An Ag-on-Si substitution (AgSi) in 4H-SiC (2b site, CN = 4 (C), d_avg = 1.89 Å) was studied in HSE06 hybrid DFT, where its minimum Ag–C interatomic distance in charge state -2 equals 2.14 Å, its off-centre displacement of the Ag atom at charge -2 equals 0.01 Å, its minimum Ag–C interatomic distance in charge state -3 equals 2.16 Å and its off-centre displacement of the Ag atom at charge -3 equals 0.00 Å.